| crystal | symmetry | case | theory | remark | result |
|---|---|---|---|---|---|
| tetragonal Sc3Cu2Hg intermetallic | P4/mmm | - | PET-OMAD-S (machine-learned potential) | - | cell volume per atom 18.0 Å³ per atom |
| hexagonal Zn4InAlO7 (zinc indium aluminum oxide) | P6_3/mmc | - | LDA | - | effective mass of electrons 0.23 m_0 |
| La2AgSi | Fm-3m | - | optB86b-vdW | doubtful: differences from other cells or methods may come from unequal k-meshes, smearings or other settings | G_VRH 22.05 GPa; Hill Young's modulus E_H 59.26 GPa; C11 84.31 GPa; C12 52.58 GPa; C44 27.49 GPa |
| orthorhombic Mn5Ga intermetallic | Cmmm | - | GGA-PBEsol | - | lowest q = 0 optical phonon frequency ν_opt (minus sign if imaginary) 180.5 cm⁻¹ |
| hexagonal TaMo3Se8 (tantalum molybdenum selenide) | P-6m2 | -0.8% (0001) biaxial strain | rev-vdW-DF2 | - | cell volume per atom 20.6 Å³ per atom |
| tetragonal Zr3GeO8 | I-42m | - | WC | - | theoretical VBM–CBM gap 3.98 eV |
| monoclinic InSeS | P2_1/c | - | HSE06 | - | effective mass of electrons 0.44 m_0 |
| tetragonal CSi4 | I4_1/amd | - | PET-OMAD-S (machine-learned potential) | - | cell volume per atom 15.6 Å³ per atom |
| trigonal Hf2C (hafnium carbide) | P-3m1 | - | MS1 | - | electronic density of states near the Fermi level (within about 0.2 eV) 0.652 states/eV per atom; average v_F 3.467 10⁵ m/s |
| tetragonal Nb2Mo2AgCu3 intermetallic | P4mm | +1.6% (001) biaxial strain, out-of-plane dimension fixed | r²SCAN | - | electronic density of states near the Fermi level (within about 0.2 eV) 0.746 states/eV per atom; strain energy E_s 8.851 meV/atom; mean in-plane stress σ_∥ (positive = tensile) 5.940 GPa |
| cubic tantalum monoboride | Fm-3m | lattice parameters set to TaC values | GGA-PBEsol | - | C44 149.8 GPa; ν (Hill average) 0.257; longitudinal sound speed in the polycrystalline material 6.679 km/s; shear sound speed (polycrystalline) 3.819 km/s; Θ_D (elastic) 568.7 K |
| tetragonal La4AsS7 | P-4m2 | - | GGA-PBEsol | - | cell volume per atom 22.0 Å³ per atom |
| orthorhombic Sc3InGaN5 (scandium indium gallium nitride) | Imm2 | -1.5% (001) biaxial strain | r²SCAN | - | harmonic average of the effective mass of holes over crystal directions 0.478 m_0; strain energy E_s 7.783 meV/atom; mean in-plane stress σ_∥ (positive = tensile) -7.192 GPa |
| monoclinic TiMnAu6 intermetallic | C2/m | - | r²SCAN+rVV10 | doubtful: it includes the strain energy of another functional's geometry | formation energy from the elements -0.28 eV atom⁻¹ |
| monoclinic SnPt4Zr4GeSi2 | Pm | uniaxial [001] strain of +2.4%, laterally clamped | HSE06 | - | average nearest-neighbour interatomic distance 2.655 Å; shortest Ge–neighbor distance in the first coordination shell 2.659 Å; largest Ge–ligand distance in the first coordination shell 2.774 Å |
| monoclinic AlIn3P3As | Cm | +2.4% (010) biaxial strain, out-of-plane dimension fixed | GGA-PBEsol | - | effective mass of electrons 0.05 m_0 |
| Y4ZnPdAu2Al8 | Cm | -3% uniaxial strain along [001] | r²SCAN | - | cell length a 8.764 Å; lattice parameter b 13.69 Å; c 5.412 Å; mass density 6.277 g/cm3; average nearest-neighbour interatomic distance 2.692 Å; shortest Zn–neighbor distance in the first coordination shell 2.686 Å |
| hexagonal Y3Co2Sn4 intermetallic | P-6 | - | rMS-RPBEl | - | electronic density of states near the Fermi level (within about 0.2 eV) 0.333 states/eV per atom |
| tetragonal Pt5Au intermetallic | P4/mmm | - | PET-OMat-S (machine-learned potential) | - | G_VRH 38.41 GPa; Hill Young's modulus E_H 108.8 GPa; C11 290.9 GPa; C12 162.4 GPa; C13 202.1 GPa; C33 241.8 GPa |
| rhombohedral IrCoGeSi3 | R3m | - | LDA | - | electronic density of states near the Fermi level (within about 0.2 eV) 0.342 states/eV per atom |
| monoclinic Ti2TaS2Se4 | Cm | -1.5% (001) biaxial strain | LDA | - | electronic density of states near the Fermi level (within about 0.2 eV) 0.440 states/eV per atom |
| tetragonal BaPtN (barium platinum nitride) | P4_2/mmc | strained +2.25% in shear between [100] and [001] | GGA-PBEsol | - | electronic density of states near the Fermi level (within about 0.2 eV) 0.282 states/eV per atom; strain energy E_s 1.081 meV/atom; shear stress σ_s 0.758 GPa |
| trigonal MgCdHg2Te4 (magnesium cadmium mercury telluride) | P3m1 | - | MACE-MPA-0 (machine-learned potential) | - | lowest q = 0 optical phonon frequency ν_opt (minus sign if imaginary) 13.02 cm⁻¹ |
| rhombohedral MoAlO2 (molybdenum aluminum oxide) | R-3m | under an applied pressure of 4 GPa | mBEEF | - | cell volume per atom 10.7 Å³ per atom |